Calculations on Pnma HfSi(110) on P-4m2 InGaP2(001) [zincblende (100)] with r2SCAN+rVV10 yield a shortest distance across of 2.22 Å and an interface dipole of 0.187 eV.

With r2SCAN+rVV10 with HSE06 band edges, we obtain for an orthorhombic InGaN2(010) [wurtzite (10-10)]/hexagonal ZnO(10-10) stack a valence offset (film less substrate) of 1.02 eV and a conduction offset (film less substrate) of 0.0939 eV.

Calculations on an orthorhombic SiS2(110)/hexagonal MoTe2(0001) stack, fit 2 with r2SCAN+rVV10 with HSE06 band edges yield a valence offset (film less substrate) of -1.80 eV and a conduction offset (film less substrate) of 0.868 eV.

With r2SCAN+rVV10, we obtain for Pmn21 Cu2HgSiSe4(010) on Cmcm AgCuS(100) a work of separation of 0.473 J/m², a shortest distance across of 2.30 Å and an interface dipole of -0.234 eV.

With r2SCAN+rVV10, we obtain for orthorhombic LaInO3(100) with a rhombohedral BaTiO3(11-20) overlayer a work of separation of 2.60 J/m², a shortest distance across of 1.91 Å and an interface dipole of 0.0889 eV.

Calculations on fcc Au(111) with a fcc Pb(100) overlayer with r2SCAN+rVV10 yield a work of separation of 1.67 J/m², a shortest distance across of 2.87 Å and a contact potential of -1.44 eV.

With r2SCAN+rVV10 with HSE06 band edges, we obtain for a cubic Tl2PtCl6(111)/rhombohedral KTbS2(0001) stack (remark: 4f levels left out) a valence offset (film less substrate) of -1.91 eV and a conduction offset (film less substrate) of -2.49 eV.

With r2SCAN+rVV10, we obtain for an AlOCl/SnS heterobilayer a binding energy of 11.5 meV/Å², a spacing of 3.53 Å and an interface dipole of -0.160 eV.

Calculations on rhombohedral Sr3P2O8(0001) with a tetragonal FePt(101) overlayer with r2SCAN+rVV10 (remark: this method failed a lab check: work of separation) yield a work of separation of 1.02 J/m².

Calculations on a cubic InAs(110)/monoclinic Y2Si2O7(110) stack with r2SCAN+rVV10 with HSE06 band edges yield a valence offset (film less substrate) of 3.20 eV and a conduction offset (film less substrate) of -3.13 eV.

Calculations on orthorhombic BiF3(100) with a B2 VTc(110) overlayer, fit 2 with r2SCAN+rVV10 (remark: this method failed a lab check: work of separation) yield a work of separation of 1.63 J/m².

Calculations on β-Ga2O3/β-AlGaO3 (substrate: β-Al0.75Ga1.25O3(010)) with a dielectric-dependent hybrid with spin–orbit coupling yield an electron barrier from the first layer into the second of 1.13 eV, a calculated first layer's gap of 5.20 eV and a calculated second layer's gap of 6.34 eV.

Calculations on ZnS0.3125Se0.1875Te0.5/GaAs (substrate: GaAs(110)) with HSE06 with spin–orbit coupling yield a hole barrier from the first layer into the second of -0.370 eV, a calculated first layer's gap of 2.12 eV and a calculated second layer's gap of 1.30 eV.

With HSE06 with spin–orbit coupling, we obtain for MgZnO (25% Mg)/ZnO (substrate: Mg0.25Zn0.75O(0001)) an electron barrier from the first layer into the second of -0.362 eV, a calculated first layer's gap of 3.04 eV and a calculated second layer's gap of 2.47 eV.

Calculations on a cubic Sc3InN(100)/orthorhombic Ba2ZnAs2(110) Schottky contact, fit 2 with r2SCAN+rVV10 with HSE06 band edges (remark: this method failed a lab check: a barrier's change between two metals on one substrate) yield an electron barrier of 0.0432 eV and a hole barrier of 1.07 eV.

With r2SCAN+rVV10 with HSE06 band edges, we obtain for a half-Heusler LiZnN(110)/cubic SrTiO3(110) stack a valence offset (film less substrate) of 2.22 eV and a conduction offset (film less substrate) of 0.780 eV.

Calculations on F-43m CdSe(100) on Pnnm OsAs2(101) with r2SCAN+rVV10 yield a work of separation of 1.32 J/m², a shortest distance across of 2.41 Å and an interface dipole of 0.957 eV.

Calculations on cubic ZnSe2(100) with a fcc Al(100) overlayer with r2SCAN+rVV10 (remark: this method failed a lab check: work of separation) yield a work of separation of 1.61 J/m².

With r2SCAN+rVV10, we obtain for F-43m GaP(110) on I4/mmm RbAgO(110) a work of separation of 0.353 J/m², a shortest distance across of 3.01 Å and an interface dipole of 1.64 eV.

Calculations on Ti5Ge3 on Si(111) with r2SCAN with HSE06 band edges yield an electron barrier of 0.409 eV and a hole barrier of 0.710 eV.

Calculations on monolayer WSi2N4 on Cu3Au(111) with r2SCAN+rVV10 yield a unrelaxed work of separation of 0.439 J/m², a spacing of 3.22 Å, a work function of the contact of 5.03 eV and a change of vacuum level on adding the sheet of -0.807 eV.

With r2SCAN+rVV10, we obtain for tetragonal Zn3P2(100) with a bcc Mo(110) overlayer, fit 2 (remark: this method failed a lab check: work of separation) a work of separation of 3.30 J/m².

With r2SCAN+rVV10, we obtain for bilayer HfSiTe (remark: this method failed a lab check: work of separation) a work of separation of 0.438 J/m².

Calculations on BaZrO3/PbSnO3 on Ba0.5Pb0.5HfO3(001) with a dielectric-dependent hybrid with spin–orbit coupling yield a hole barrier from the first layer into the second of -0.747 eV, a calculated first layer's gap of 5.25 eV and a calculated second layer's gap of 2.95 eV.